1. rhombohedral Bi₃SbSe₂Te₄ (R3m, No. 160): r²SCAN+D3(BJ) (remark: without LO-TO splitting) highest Γ-point phonon frequency 175 cm⁻¹